DFT results

| Compound | Symmetry | System | Method | Remark | Result |
|---|---|---|---|---|---|
| tetragonal Ga2Nb3(100) surface | P4/mbm, tetragonal | 10.4 Å thick film | PBEsol | - | work function 4.3 eV |
| CuGaW2O8 | P2 | N substituting for O (site 3 of 4), 12.5% N | r2SCAN+D3(BJ) | - | net spin moment of the cell 1 μB; largest spin moment on one atom 0.649 μB |
| rhombohedral C2SiTa(11-20) surface | R3m, rhombohedral | 9.6 Å thick film | LDA | doubtful: it includes the strain energy of another functional's geometry | surface energy 2.3 J/m2 |
| FePtNi2 | Pmmm | - | EAM (force field) | - | shear modulus (Hill average) 56.68 GPa; Young's modulus (Hill average) 154.5 GPa; Poisson's ratio (Hill average) 0.363; longitudinal speed of sound in a polycrystal 4.457 km/s; transverse speed of sound in a polycrystal 2.068 km/s; elastic Debye temperature 306.9 K |
| trigonal C3HfNbTa(11-20) surface | P3m1, trigonal | 9.5 Å thick film | PBE | - | density of states within about 0.2 eV of the Fermi level 0.338 states/eV per atom |
| BaH2 | Pnma | La substituting for Ba, 1 in 8 | SCAN | doubtful: it includes the strain energy of another functional's geometry | substitution energy 0.6 eV |
| C15 Laves phase BaPd2 | Fd-3m | Cu substituting for Pd, 1 in 16 | PBEsol | doubtful | density of states within about 0.4 eV of the Fermi level 0.329 states/eV per atom |
| orthorhombic AuCu2Sc3Si3 | Amm2, orthorhombic | - | LDA | - | density of states within about 0.4 eV of the Fermi level 0.264 states/eV per atom |
| rhombohedral ordered Cd0.2Zn0.8S(11-20) surface | R3m, rhombohedral | 7.7 Å thick film | B3LYP+D4 | - | electron affinity 3.2 eV |
| Hf3TiS4Se4 | P3m1 | neutral S-on-Se antisite (site 1 of 4), 48-atom cell, from the pure elements | r2SCAN | doubtful: it includes the strain energy of another functional's geometry | formation energy -0.5 eV |
| TaW | - | (100) film, about 11 Å thick, with Ru for the outermost W | PBEsol | - | mean distance to the nearest neighbour 2.671 Å; height between the outermost atoms 9.396 Å; distance from a replaced site to the nearest atom of the rest of the film 2.589 Å |
| trigonal GaInSSe | P3m1, trigonal | - | HSE06@PBE | - | calculated band gap 1.2 eV |